r2SCAN+rVV10 gives La4Bi2SbAs [P2/m, #10] a resistivity times mean free path along worst axis of 242 ×10⁻¹⁶ Ω m².
r2SCAN+rVV10 gives Ce4UO8S2 [R-3m, #166] a sizes of spin moments (with spin-orbit coupling, U) of 0.80 μB and a net spin moment (with spin-orbit coupling) of 1.86 μB per formula unit.
r2SCAN+rVV10 gives CaCO3·H2O [P31] a mean Bader charge (Ca) of 1.65 e, a mean Bader charge (H) of 0.64 e, a mean Bader charge (C) of 2.36 e and a mean Bader charge (O) of -1.32 e.
DFT (r2SCAN) gives Hf4BN2 [Cmcm, #63] a shear modulus of 130 GPa, a Young's modulus of 326 GPa, a Poisson ratio of 0.25, a density of 13.1 g/cm³, a hydrostatic bulk modulus of 219 GPa and a universal anisotropy index of 0.09.